Computed values

Task: estimate the HSE06 result for cubic RhBiSe (space group P2_13, No. 198) (at 3 GPa).
Answer: theoretical minimum vertical band gap 1.052 eV

Q: What does HLE16 give for rhombohedral NaBe2Zn2P3 (space group R3m, No. 160) (R3m order with 67% unlike pairs)?
A: The m_e* is 0.45 m0.

Task: estimate the TASK result for triclinic C4Cl4S3 (space group P-1, No. 2) (at 3 GPa).
Answer: theoretical bandgap energy 2.00 eV

Q: What does GFN1-xTB (tight binding) give for 1T-platinum(IV) sulfide (space group P-3m1, No. 164) (+2% biaxial strain in the (10-10) plane)?
A: The strain-induced change in total energy is -189.6 meV atom⁻¹ and the ⟨σ_∥⟩ (tension positive) is 3.898 GPa.

Task: estimate the LDA result for trigonal Ta2CrGe3C6 (space group P3m1, No. 156).
Answer: N(E) within ~0.4 eV of E_F 0.393 states/eV per atom, spin polarisation of the electronic states near the Fermi level 19.70 % and maximum site-projected spin moment 1.745 μ_B

Task: estimate the PBEsol+D3 result for triclinic ZnAg2SiTe3S (space group P1, No. 1).
Answer: m_e* 0.10 m0

Q: What does r2SCAN give for Cu4IrNiAl6 (space group P4mm)?
A: The D_calc is 7.213 g/cm^3, the nearest-neighbor distance averaged over all atoms is 2.540 Å, the a is 2.946 Å, the c-axis length is 17.69 Å and the first-shell ⟨d⟩ at the Cu site is 2.664 Å.

Task: estimate the MS0 result for rhombohedral TlFeF6 (space group R-3, No. 148).
Answer: net magnetic moment μ 0.62 μB per atom